* NiSi2 (space group Fm-3m), Al on Si's site near Si on Ni's site: r2SCAN (remark: the real crystal may never be dilute in its defects) distance from the Al defect atom to the nearest Si site of the perfect lattice 0.07 Å